Calculated properties

1. HfO2 (Pca21), Si on Hf's site next to interstitial O, charge +1, spin 1/2, about C1 symmetry, nucleus: Hf with 7 O at 2.02 to 2.26 Å, 3.11 Å from the atom with the most spin: hybrid DFT (HSE06) (remark: the electron may be partly the host's own; the isotropic part lacks core polarization) ¹⁷⁷Hf isotropic hyperfine parameter a_iso 15.9 MHz, dipolar ¹⁷⁷Hf hyperfine coupling constant T (A∥ = a_iso + 2T) 4.55 MHz